With DFT (PBE), we obtain for Li2TiMoO6 (space group P4/mmm) a mass per unit volume of 3.671 g/cc, a mean nearest-neighbor separation of 1.990 Å, a length of lattice vector a of 3.852 Å, a c-axis length of 7.736 Å and an average distance from the Li site to its 12 nearest neighbors of 2.675 Å.